{"compound": "geikielite (magnesium titanate)", "system": "missing Mg atom (VMg), in the growth that favours it most", "method": "r2SCAN with HSE06 band edges", "ΔEf(q = +3) with the Fermi energy at the VBM [eV]": 0.86, "ΔEf(q = +1) with the Fermi energy at the VBM [eV]": 2.69, "ΔEf(q = -2) with the Fermi energy at the VBM [eV]": 6.94}
{"compound": "HgBeSe2", "space_group": "I-42d", "system": "(101) surface, ending in half a plane of Hg over Se, from the bulk band edges", "method": "DFT (r2SCAN)", "ionization energy [eV]": 5.88}
{"compound": "Sc6PTe3Se2(10-1) surface", "space_group": "C2/m", "system": "terminated by Sc over 2 Sc", "method": "DFT (r2SCAN)", "work function [eV]": 3.26}
{"compound": "calcium copper sulfide (CaCu2S2)", "space_group": "P-3m1", "system": "Co substituting for Cu (CoCu)", "method": "r2SCAN with HSE06 band edges", "remark": "further charges may be stable", "ZPL energy for electron capture by the +1 charge state [eV]": 1.62, "lattice reorganization energy λ (e⁻ capture, initial q = +1) [eV]": 0.21, "average phonon energy for electron capture in charge state +1 [meV]": 31, "S (Huang–Rhys, lower bound) for e⁻ capture at q = +1": 6.7, "configuration-coordinate crossing-point barrier for electron capture by the +1 charge state [eV]": 2.35, "peak emission energy Eem for electron capture at charge +1 (if radiative) [eV]": 1.41}
{"compound": "alpha-copper gallium oxide", "system": "Cu_i diffusion, ion charge: 1, path: the easiest", "method": "HSE06 on a learned potential's paths", "migration energy barrier [eV]": 0.12}
{"compound": "Ba2GdB2O6Cl(001) surface", "space_group": "P2_1/m", "system": "terminated by Ba over Cl, from the bulk band edges", "method": "DFT (r2SCAN)", "ionization energy [eV]": 4.79}
{"compound": "zirconium niobium oxide (ZrNbO4)", "space_group": "C2/m", "system": "(100) surface, terminated by O over Nb, O and O", "method": "DFT (r2SCAN)", "direction-averaged surface stress (tensile positive) [N/m]": -2.9}
{"compound": "barium calcium zinc phosphide (BaCaZnP2)", "space_group": "Cmc2_1", "system": "(010) surface, terminated by Ba over P, from the bulk band edges", "method": "hybrid DFT (HSE06)", "ionization energy [eV]": 2.58}